First-principles data

## SrRhAl4Si2 (P4/mmm)
r²SCAN results
D(E_F): 0.20 per eV per atom

## Zr4PtAu3 (Cm)
r²SCAN results
mean atoms-in-molecules (AIM) charge on Zr: 1.75 e
mean atoms-in-molecules (AIM) charge on Pt: -1.92 e
mean atoms-in-molecules (AIM) charge on Au: -1.69 e

## BaZnSiS4 (Fdd2)
r²SCAN+rVV10 results
elastic tensor component C44: 16.4 GPa
elastic tensor component C55: 30.2 GPa
elastic tensor component C66: 14.3 GPa

## Cs2CoS2 (Ibam)
r²SCAN+rVV10 results
Co quadrupolar coupling constant C_Q (absolute value): 25.1 MHz
highest-frequency Co NQR line: 5.26 MHz
electric field gradient (EFG) V_zz at sulfur nuclei: -3.93 ×10²¹ V/m²
EFG asymmetry parameter η at the S site: 0.13
S quadrupolar coupling constant C_Q (absolute value): 6.59 MHz
highest-frequency S NQR line: 3.31 MHz